Simulation summary

crystal  system  method  remark  lowest segregation energy, referenced to a substitutional site in bulk RhAl (negative values favour segregation) [eV]
Ag_Al at the Σ5 (310)[001] STGB of CsCl-type RhAl  1 solute atom per 0.84 nm²  RPBE  not checked against measurements  -0.55